Calculated properties

According to r2SCAN+D3(BJ)+SOC, the (010) surface of CuAlSTe (space group Cc) (15.9 Å film) (remark: doubtful: it includes the strain energy of another functional's geometry) has a surface energy of 0.60 J/m². According to rSCAN, the (010) surface plane of CsS3 (space group P-1) (slab thickness = 9.1 Å) (remark: doubtful: it includes the strain energy of another functional's geometry) has a surface energy of 0.09 J/m². According to HSE06, the (11-20) surface plane of Mg2HgZnS4 (space group P3m1) (slab thickness = 4.0 Å) has a surface energy of 0.27 J/m². At the HSE06 level, the (010) surface plane of LaPdZn2Si (space group Imm2) (slab thickness = 8.6 Å) (remark: doubtful: it includes the strain energy of another functional's geometry) shows a surface energy of 1.12 J/m². According to PBEsol+D3(BJ), the (0001) surface of Li3As (space group P63/mmc) (3.9 Å film) has a surface energy of 0.89 J/m². According to LDA, the (010) surface plane of HgZnS2 (space group Pna21) (slab thickness = 15.9 Å) (remark: doubtful: it includes the strain energy of another functional's geometry) has a surface energy of 0.50 J/m². At the HSE06 level, the (100) surface plane of Ti3C (space group Immm) (slab thickness = 9.1 Å) (remark: doubtful: it includes the strain energy of another functional's geometry) shows a surface energy of 2.71 J/m². According to GGA-PBEsol, the (110) surface plane of Zr2TaFe (space group P4mm) (slab thickness = 6.6 Å) has a surface energy of 1.95 J/m². According to EAM (force field), the (110) surface plane of MoPt2 (space group Immm) (slab thickness = 11.3 Å) has a surface energy of 2.06 J/m². According to r²SCAN, the (001) surface of Ba2Se3 (space group P-1) (13.0 Å film) has a surface energy of 0.25 J/m². At the r2SCAN+D3(BJ) level, the (10-10) surface plane of Mg3Y3Rh2Zn (space group P-62m) (slab thickness = 19.2 Å) shows a surface energy of 1.45 J/m². At the r2SCAN+SOC level, the (001) surface plane of HfAs (space group Cmcm) (slab thickness = 10.9 Å) shows a surface energy of 1.88 J/m². According to LDA, the (11-20) surface plane of ZrNiAuAl (space group P-3m1) (slab thickness = 10.6 Å) (remark: doubtful: it includes the strain energy of another functional's geometry) has a surface energy of 2.13 J/m². According to r2SCAN+SOC, the (010) surface plane of HfTa2MoC4 (space group C2/m) (slab thickness = 6.3 Å) (remark: doubtful: it includes the strain energy of another functional's geometry) has a surface energy of 3.24 J/m². At the r2SCAN+D4 level, the (101) surface plane of Rb2TeO2F4 (space group I4/m) (slab thickness = 20.4 Å) shows a surface energy of 0.16 J/m². According to r2SCAN+SOC, the (100) surface plane of BaAgSeF (space group P4/nmm) (slab thickness = 4.3 Å) (remark: doubtful: it includes the strain energy of another functional's geometry) has a surface energy of 0.59 J/m².